DFT results

| Formula | Symmetry | System | Theory | Remark | ΔE vs. the FM-start solution [meV per Fe atom] |
|---|---|---|---|---|---|
| Ba2Fe2O5 | P4/mmm | udud magnetic order | PBEsol | doubtful | -30.25 |